## MgZnO2 (space group Cm)
r²SCAN results
shortest interatomic distance involving Zn: 1.967 angstrom

## O3SiZn (space group C2/m)
PBE results
shortest interatomic distance involving Zn: 1.922 angstrom